Simulation summary

Compound & Space group & Method & Result \\
\hline
Cu2Se3 & Pnma, No. 62 & r2SCAN+rVV10 & net magnetic moment μ 0.00 μ_B/atom \\
Cu2C & R-3m, No. 166 & DFT (r2SCAN) & calculated density 7.06 g/cm^3; E_compound − E_competing phases 51 meV/atom; cohesive energy 5.08 eV per atom; N(EF) 0.20 per eV per atom \\